Computed values

| Crystal | System | Method | Remark | Result |
|---|---|---|---|---|
| a-Ga-Zn-O (cation ratio Ga:Zn = 2:1) | Ga atom (neighbours O at 1.87, 1.91, 1.95 and 2.01 Å; nearest metal Ga at 2.81 Å; 1.75 Å from the defect) with the most spin in its sphere at an O vacancy (charge +1; the missing O was bonded to 3 Ga; nearest metals Ga at 1.8 Å, Ga at 1.9 Å, Ga at 2.7 Å, Ga at 3.4 Å and Zn at 3.4 Å) | LAK on r2SCAN geometries | a learned potential made the glass; this form is never the stable one in HSE06 | s-projected atomic spin population (PAW sphere) 0.068 electrons; p-orbital spin population in the atom's PAW sphere 0.058 electrons; local d spin magnetization in the PAW sphere 0.008 electrons |
| low-density amorphous structure of InGaZnO₄ at 5.53 grams per cubic centimetre | O atom (neighbours Ga at 1.82 Å (which has 4 O), Zn at 1.94 Å (4 O), In at 2.07 Å (4 O); 3.28 Å from the defect) at an O vacancy (charge +1; the missing O was bonded to 2 In and 1 Ga; nearest metals Ga at 1.9 Å, In at 1.9 Å, In at 2.5 Å, Zn at 3.2 Å and In at 3.5 Å) | HSE06 on r2SCAN geometries | a learned potential made the glass; this form is never the stable one in HSE06 | s-projected atomic spin population (PAW sphere) 0.004 electrons; p-orbital spin population in the atom's PAW sphere 0.044 electrons |
| a-InGaZnO (In:Ga:Zn = 2:1:2) | H atom (neighbours Zn at 1.66 Å (which has 4 O); nearest O at 2.66 and 2.68 Å) with the most spin in its sphere at interstitial H (charge 0; as H on metal; nearest metals Zn at 1.7 Å, Ga at 3.0 Å, Zn at 3.4 Å, In at 3.4 Å and In at 3.5 Å) | LAK on r2SCAN geometries | a learned potential made the glass; the structure isn't a minimum in HSE06; this form is never the stable one in HSE06 | s-projected atomic spin population (PAW sphere) 0.242 electrons |
| amorphous Ga-Zn oxide (Ga:Zn = 5:1) | Ga atom (neighbours O at 1.83, 1.83, 1.89 and 1.92 Å; nearest metal Zn at 2.85 Å; 4.58 Å from the defect) at an O vacancy holding one H (charge 0; as H on metal; the missing O was bonded to 3 Ga; nearest metals Ga at 1.3 Å, Ga at 1.7 Å, Ga at 2.8 Å, Ga at 3.3 Å and Ga at 3.5 Å) | LAK on r2SCAN geometries | a learned potential made the glass; this form is never the stable one in HSE06 | s-projected atomic spin population (PAW sphere) 0.004 electrons; p-orbital spin population in the atom's PAW sphere 0.005 electrons; local d spin magnetization in the PAW sphere 0.001 electrons |